Computed values

* Mn4SiSb2 (space group I4/mcm, No. 140): r2SCAN meta-GGA incompressibility 50 GPa
* Cd7Sb2Te4 (space group C2/c, No. 15): r2SCAN+rVV10 incompressibility 42 GPa
* Ni2Cu (space group Pmmn, No. 59): r2SCAN meta-GGA incompressibility 197 GPa
* MgAl3SnN5 (space group I-4): r2SCAN meta-GGA incompressibility 174 GPa
* Ta2MoC3 (space group P63/mmc, No. 194): r2SCAN meta-GGA incompressibility 343 GPa
* Fe7Co11 (space group P4/mmm, No. 123): r2SCAN meta-GGA incompressibility 201 GPa
* RaTe (space group P63/mmc, No. 194): r2SCAN+rVV10 incompressibility 29 GPa
* HfTaC2 (space group I41/amd, No. 141): r2SCAN meta-GGA incompressibility 293 GPa